With LAK on r2SCAN geometries, we obtain for a Zn atom (bonded to 4 O; 3.69 Å from the defect) at an O vacancy (charge 0; the missing O was bonded to 2 In, 1 Ga and 1 Zn; nearest metals Ga at 1.5 Å, Zn at 2.2 Å, In at 2.3 Å, In at 2.8 Å and Ga at 3.3 Å) in amorphous InGaZnO4 cooled from the melt at 270 K/ps (remark: such values missed their lab check; a learned potential made the glass) a ⁶⁷Zn NMR quadrupolar coupling parameter C_Q of 24.6 MHz.